Simulation summary

At the DFT-r2SCAN level, F(i)–Sn(Ga) in GaN (charge 0, Cs symmetry, local vibrational mode: the 3rd highest of 6, mostly of atoms other than the defect's F) (remark: may lie within the host's longitudinal optical band) shows a change in harmonic vibrational frequency upon ¹⁵N labeling of one ¹⁴N located 2.35 Å from the F of the defect of -19.9 cm⁻¹.
At the DFT-r2SCAN level, H(i)–Hf(Y) in cubic Y2O3 (space group Ia-3) (charge 0, C1 symmetry, local vibrational mode: the 3rd highest of 3) shows a deuterium isotopic shift Δν in the harmonic approximation (D substituted for the defect H) of -246.3 cm⁻¹ and a ratio of harmonic wavenumbers before and after replacing the H atom in the defect with deuterium of 1.354.
At the DFT-r2SCAN level, H(i)–V(As) in CuAu-I ordered GaInAs2 (space group P-4m2) (In and Ga in alternate (001) planes (the real alloy is mostly random), charge +2, C2v symmetry, local vibrational mode: the highest of 3, an asymmetric In-H-In stretch) (remark: the structure may be metastable in r2SCAN; rough, as the stretch pulls hard on its neighbours) shows a deuterium isotopic shift Δν in the harmonic approximation (D substituted for the defect H) of -275.8 cm⁻¹ and a ratio of harmonic wavenumbers before and after replacing the H atom in the defect with deuterium of 1.411.
According to DFT-r2SCAN, W(Mo)–N(S) in molybdenite (MoS2) (space group P6_3/mmc) (2H polytype, at the measured lattice, charge 0, Cs symmetry, local vibrational mode: the highest of 3) has a harmonic ¹⁴N → ¹⁵N isotope shift for the defect N atom of -18.6 cm⁻¹.
At the DFT-r2SCAN level, B(Ge)–As(Ge) in Ge (at the measured lattice, charge 0, C3v symmetry, local vibrational mode: the 2nd highest of 2) shows a harmonic vibrational frequency shift on substituting ¹⁰B for the defect's ¹¹B of 21.2 cm⁻¹.
At the DFT-r2SCAN level, Re(W)–N(Se) in 2H-WSe2 (2H polytype, at the measured lattice, charge 0, Cs symmetry, local vibrational mode: the 2nd highest of 4) shows a harmonic ¹⁴N → ¹⁵N isotope shift for the defect N atom of -18.7 cm⁻¹.
According to DFT-r2SCAN, Al(Zn)–Ag(Zn) in ZnO (charge 0, C1 symmetry, local vibrational mode: the 5th highest of 8, mostly of atoms other than the defect's Al, in a phonon gap) (remark: its lab check passed, but had no case like this) has a Δω_harm (¹⁶O → ¹⁸O at an O site 1.75 Å from the defect Al) of -6.4 cm⁻¹.
At the DFT-r2SCAN level, H(i)–N(O) in rutile GeO2 (space group P4_2/mnm) (charge 0, Cs symmetry, local vibrational mode: the 2nd highest of 3, a bend or wag of H across its bond to N) shows a deuterium isotopic shift Δν in the harmonic approximation (D substituted for the defect H) of -360.3 cm⁻¹, a ratio of harmonic wavenumbers before and after replacing the H atom in the defect with deuterium of 1.363 and a harmonic ¹⁴N → ¹⁵N isotope shift for the defect N atom of -1.4 cm⁻¹.